insertion channel of the gas-phase SiHCl + RhH(CO)4 reaction leading to Rh(SiH2Cl)(CO)4
functional: PBE0-D3(BJ)//ωB97X-D3(BJ)
remark: the same calculation in ωB97M-V missed its lab check on activation energies
activation enthalpy at 298 K (from separated reactants, singlet path): -41.2 kJ/mol

(110) MgF2 surface, ligand transfer F* + SiCl(CH3)3 → Cl* + SiF(CH3)3, which hands Cl to a top Mg atom (originally bonded to 5 F), 1.58 nm² surface cell
functional: ωB97M-V//r²SCAN+rVV10
remark: r2SCAN+rVV10 missed its lab check on barriers
activation barrier (from the adsorbed state): 0.94 eV
transition-state energy (relative to the separated reactants): -0.08 eV
reverse barrier (from the adsorbed products): 0.63 eV

Ge(100)-(2×1), with one OH and one H on each dimer, and every OH on the same side of the row, reaction O-H* + TiCl4 → O-TiCl3* + HCl (first ligand exchange), 1.28 nm² cell
functional: transition-state theory on HSE06-D3(BJ)//r²SCAN+rVV10
remark: r2SCAN+rVV10 missed its lab check on barriers
log10 of the rate constant of crossing the barrier in s⁻¹ (from the adsorbed state, 100 °C): 4.8
log10 of the rate constant of crossing the barrier in s⁻¹ (from the adsorbed state, 200 °C): 6.4
log10 of the rate constant of crossing the barrier in s⁻¹ (from the adsorbed state, 300 °C): 7.5
log10 of the rate constant of crossing the barrier in s⁻¹ (from the adsorbed state, 400 °C): 8.2

MoP (molybdenum phosphide) (P-6m2), vacancy-mediated migration of Li, substitutional on the Mo site, paired with V_Mo
functional: PBEsol on r²SCAN geometries
remark: not checked against measurements; a structure wasn't relaxed in its final electronic state; a saddle isn't fully relaxed; activation energies built on it missed their lab check
migration barrier (within the (001) plane): 4.06 eV
upper bound on the migration barrier (in all three dimensions): 5.55 eV
top of the highest hop in which the guest moves (above the lowest guest-vacancy pair): 0.70 eV

bare ZrN(100), ordered monolayer of the amine C4H11N (R-NH2 → RNH2*, R = butyl), 3.18 molecules per nm², 1 per cell
functional: optB88-vdW on rev-vdW-DF2 geometries
remark: this kind of calculation missed its lab check; such changes were mostly too negative; noisy by about 0.05 eV; its size may be too small, as electrons can leak through the layer
change in work function on coating: -1.04 eV

hexagonal La2O3 (P-3m1), Si on La's site next to interstitial H, charge 0, atom: O with 1 Si at 1.65 Å and 3 La at 2.67 to 2.75 Å, 1.6 Å from the defect
functional: r²SCAN
Bader charge of O (ground state): -1.56 e
change in the Bader charge of O (from the perfect crystal): -0.20 e

amorphous Ga-Zn oxide (Ga:Zn = 5:1), Ga atom (bonded to 5 O at 1.90 to 1.96 Å) (the lower in coupling of 2 such), defect-free, quenched sample 4
functional: r²SCAN with semicore states
remark: such values missed their lab check; a learned potential made the glass
quadrupole coupling C_Q of ⁷¹Ga: 5.7 MHz

aluminum diffusion in the Mo lattice
functional: r²SCAN
remark: this method missed its lab check
migration barrier of the pair of substitutional Al and a vacancy on Mo sites: 1.48 eV

bare Rh(111), band of the symmetric Rh-C stretch of CH3 bonded to three Rh (one mode per cell) at the reacting site after the step InMe3 → InMe2* + Me*, 1.0 nm² cell
functional: PBEsol
remark: the product may have lower forms
mean length of the stretching bonds: 2.195 Å

gaseous Si(OH)(OtBu), name: (tert-butoxo)(hydroxo)silicon
functional: G0W0@ωB97X-D3(BJ)//ωB97X-D3(BJ)
binding energy of occupied level 7 (counted from the highest, with levels of like energy grouped): 14.2 eV
binding energy of occupied level 8 (counted from the highest, with levels of like energy grouped): 14.3 eV
binding energy of occupied level 9 (counted from the highest, with levels of like energy grouped): 14.4 eV
binding energy of occupied level 10 (counted from the highest, with levels of like energy grouped): 15.6 eV
binding energy of occupied level 11 (counted from the highest, with levels of like energy grouped): 16.5 eV
binding energy of occupied level 12 (counted from the highest, with levels of like energy grouped): 18.0 eV

single interstitial Ge atom in a-Cu50Zr50, optimized from starting points in the largest free-volume pockets, avg. over sites
functional: PBEsol on r²SCAN geometries
remark: the same calculation in r2SCAN missed its lab check; a learned potential made the glass; other atoms move most in some hops; single hops understate the barrier to diffusion
barrier of the easiest single hop: 0.71 eV

t-ZrO2 (101) slab in vacuum (P42/nmc, 6 cation layers), indexed on a 3.6 × 3.6 × 5.2 Å cell, bare, doped with 1 N for O and 1 F for O per 45 Å² cell, dopants in the middle layers
functional: r²SCAN+rVV10
remark: not checked against measurements
mean change on doping in the bond vectors of cation layer 1 (counted from the surface, mean of both faces): 0.09 Å
mean change on doping in the bond vectors of cation layer 2 (counted from the surface, mean of both faces): 0.06 Å
mean change on doping in the bond vectors of cation layer 3 (counted from the surface, mean of both faces): 0.10 Å